Simulation summary

We ran r2SCAN+D3(BJ)-ATM on HfZr3O8 (space group C222) (on the lattice of HfTi3O8) and found that its calculated minimum direct energy gap is 4.861 eV. When InAl3AsSb3 (space group P3m1) is calculated with GGA-PBEsol, the bulk modulus B0 is 53 GPa.